compound & space group & case & functional & remark & γ$_{surf}$ [J/m²] \\
\hline
NaTl-type CdLi & #227 & (111)-oriented surface, 7.6 Å film & LDA (VWN) & doubtful: it includes the strain energy of another functional's geometry & 1.31 \\
trigonal tellurium & - & (0001)-oriented surface, 9.9 Å film & PBE & - & 0.32 \\
orthorhombic GaNb$_{2}$Rh & #47 & (110)-oriented surface, 4.6 Å film & PBEsol & - & 1.95 \\
baddeleyite-type hafnium oxide & - & (010)-oriented surface, 10.3 Å film & LDA & - & 3.04 \\
orthorhombic SeTeZn$_{2}$ & #31 & (100)-oriented surface, 8.3 Å film & MACE-MPA-0 (machine-learned potential) & - & 0.18 \\
hexagonal HfZr & #187 & (11-20)-oriented surface, 9.5 Å film & WC & doubtful: it includes the strain energy of another functional's geometry & 1.89 \\
trigonal PtSTe & #156 & (11-20)-oriented surface, 9.6 Å film & PET-MAD-S 1.6 (machine-learned potential) & - & 1.01 \\
rhombohedral CdPbSeTe & #160 & (11-20)-oriented surface, 6.4 Å film & LDA & doubtful: it includes the strain energy of another functional's geometry & 0.37 \\